DFT results

At the BEEF-vdW level, SbNO in Cc, No. 9 (-0.5% biaxial strain in the (001) plane) shows a strain energy E$_{s}$ of 0.141 meV atom⁻¹ and a mean in-plane stress σ$_{∥}$ (positive = tensile) of -0.138 GPa.